monoclinic Au2InSb in Pm, +1.5% uniaxial strain along [010] by HSE06 (remark: doubtful: it relaxed to a cell whose proportions differ from the given one's by over 8%) → density of states within about 0.2 eV of the Fermi level 0.338 states/eV per atom, mean Fermi velocity 10.09 10⁵ m/s, energy relative to the unstrained cell 0.647 meV/atom, uniaxial stress, positive in tension 0.574 GPa
Ta2TiSi2C5 in P3m1 by rMS-RPBEl → density of states within about 0.2 eV of the Fermi level 0.308 states/eV per atom
L12 Rh3Zr by vdW-DF3-opt2 → density of states within about 0.2 eV of the Fermi level 0.904 states/eV per atom, mean Fermi velocity 4.336 10⁵ m/s
rhombohedral Mn3CrHf2 in R-3m, +0.75% uniaxial strain along [1-100] by r²SCAN (remark: doubtful) → density of states within about 0.2 eV of the Fermi level 0.627 states/eV per atom, spin polarisation near the Fermi level 1.47 %, largest spin moment on one atom 2.780 μB, energy relative to the unstrained cell 0.637 meV/atom, uniaxial stress, positive in tension 1.621 GPa
orthorhombic Al3Ni5 in Cmmm by HSE06 → density of states within about 0.2 eV of the Fermi level 0.236 states/eV per atom
orthorhombic AlGaNbTi in Pmmm by vdW-DF-cx → density of states within about 0.2 eV of the Fermi level 0.559 states/eV per atom, mean Fermi velocity 4.790 10⁵ m/s
MnRh2Al3 in P4/mmm, +1% biaxial strain in the (110) plane by r2SCAN+SOC → density of states within about 0.2 eV of the Fermi level 0.291 states/eV per atom, largest spin moment on one atom 3.033 μB, largest orbital moment on one atom, in size 0.003 μB
orthorhombic Mo3CrV4 in Fmmm by HISS → density of states within about 0.2 eV of the Fermi level 0.623 states/eV per atom